Simulation summary

Task: estimate the LAK on r²SCAN geometries result for an O atom (bonded to 3 In and 1 Zn; 3.32 Å from the defect) at interstitial H (charge +1; as a hydroxyl; nearest metals Zn at 2.2 Å, Ga at 2.5 Å, In at 2.7 Å, In at 2.7 Å and In at 2.7 Å) in amorphous In-Ga-Zn-O (In:Ga:Zn = 5:1:3) (remark: such values missed their lab check; a learned potential made the glass; the structure isn't a minimum in HSE06).
Answer: ¹⁷O quadrupole coupling constant (C_Q) 1.92 MHz